{"formula": "clean (001)-oriented monoclinic HfO2 surface", "case": "C atom (bonded to O and Mo; one of 5 alike) of intact adsorbed Mo(CO)6, coverage 0.95 × 10¹⁴ cm⁻²", "xc": "HSE06 ΔSCF on r2SCAN+rVV10 geometries", "remark": "not checked against measurements; the surface is metastable, as it has a lower form; a bond of the surface opens", "C 1s CLS relative to the C bonded to O and Mo in gas-phase molybdenum hexacarbonyl [eV]": -1.36}